Simulation summary

low-density a-InGaZnO4 (ρ = 4.75 g/cm³), Ga atom (bonded to 4 O; 3.93 Å from the defect) at an O vacancy holding one H (charge +1; as H on metal; the missing O was bonded to 2 In and 1 Zn; nearest metals In at 2.1 Å, Zn at 2.5 Å, In at 2.6 Å, Zn at 2.9 Å and Zn at 3.7 Å) by LAK on r2SCAN geometries (remark: such values missed their lab check; a learned potential made the glass) -> quadrupole coupling C_Q of ⁷¹Ga 17.7 MHz